Computed values

compound, symmetry, theory, electron band mass [m_e]
Rb3Ce2PuTe6, No. 12, r2SCAN+rVV10, 26.00
Li6CaBr8, Fm-3m, r2SCAN, 0.37
Ag6SeSF2, No. 1, r2SCAN, 0.42
Ba6N3Br2Cl, No. 164, r2SCAN+rVV10, 0.60
LaSb5O12, R-3m, r2SCAN, 1.50
CsDy2Ag3Te5, Cmcm, r2SCAN+rVV10, 0.56
TlCrO4, No. 62, r2SCAN, 3.60
Rb2SiTe3, No. 12, r2SCAN+rVV10, 0.81
LiAcNbN3, No. 15, r2SCAN, 0.52
YInSnCl6, P312, r2SCAN+rVV10, 1.90
C28H30N4O4, No. 2, r2SCAN+rVV10, 2.80
K2AuSb, No. 63, r2SCAN+rVV10, 0.35
K2Fe2SeS3, No. 1, r2SCAN+rVV10, 4.70
SrAg2PbCl6, No. 148, r2SCAN+rVV10, 0.79
KNaF2, No. 166, r2SCAN, 0.56
Lu2SnAt2, No. 166, r2SCAN+rVV10, 0.34
CaFeSiO4·H2O, No. 9, r2SCAN+U, 0.74
Cs2CoSiO4, Cmc21, r2SCAN+U, 3.70
VOF3, No. 7, r2SCAN+rVV10, 5.80
Rb2HgCl4, No. 11, r2SCAN+rVV10, 0.70
LiCuMgS2, Pccm, r2SCAN, 0.43
KNaPbS2, C2/m, r2SCAN+rVV10, 0.50
Cm5Nb2O12, No. 12, r2SCAN, 2.20
BiSnF7, No. 14, r2SCAN, 1.00
SrBe2MnF8, No. 12, r2SCAN+U, 0.61
Rb4Be3O5, No. 15, r2SCAN, 0.46
Li2CdSiS4, No. 82, r2SCAN, 0.40
Li4Y3AsS8, No. 166, r2SCAN, 0.51
KNa2NiO2, No. 14, r2SCAN, 28.00
YAgTeS, No. 4, r2SCAN+rVV10, 0.66
K4HoAc3S8, No. 166, r2SCAN+rVV10, 0.62
CuTcCl6, No. 12, r2SCAN+rVV10, 3.10